Computed values

Within DFT (PBEsol), Al-doped Σ7 (321)[$\bar{1}$11] symmetric tilt grain boundary in fcc Cu (one solute atom per 0.96 nm²) (remark: only its sign in r2SCAN was checked against measurements) is found to have a free-surface minus interface segregation energy per solute atom (Rice-Wang, negative = embrittling), with the most stable site on either fracture surface of 0.03 eV.
Within RPBE, Ag at the bcc Mo Σ19 (116)[1$\bar{1}$0] symmetric tilt boundary (one solute atom per 0.61 nm²) (remark: only its sign in r2SCAN was checked against measurements) is found to have a free-surface minus interface segregation energy per solute atom (Rice-Wang, negative = embrittling), with the most stable site on either fracture surface of -1.39 eV.
F at the Σ13 (31-40)[0001] symmetric tilt grain boundary in hcp Ru (one solute atom per 0.83 nm²) was studied in r2SCAN meta-GGA (remark: only its sign was checked against measurements; the host has moments that may be an artifact), where its free-surface minus interface segregation energy per solute atom (Rice-Wang, negative = embrittling), with the most stable site on either fracture surface equals -3.76 eV and its change in the Griffith work of interfacial separation due to the solute (most stable site on either fracture surface) equals -0.72 J/m^2.